Calculated properties

According to r2SCAN meta-GGA, In$_{4}$Ga$_{2}$As$_{3}$Sb$_{3}$ in P3m1 (+1% uniaxial strain along [1-100], other dimensions held) has a lowest Γ-point phonon frequency excluding acoustic modes (imaginary reported as negative) of 25.86 cm⁻¹. According to r2SCAN meta-GGA, Sr$_{2}$YLuAg$_{2}$Se$_{6}$ in Cm has an E$_{form}$ of -1.73 eV/atom. According to HSE06 hybrid DFT, MgAg2In in Fm-3m has a computed energy band gap of 0.00 eV. According to HSE06 hybrid DFT, In$_{3}$Al$_{3}$As$_{5}$Sb in Cm has a computed energy band gap of 1.17 eV.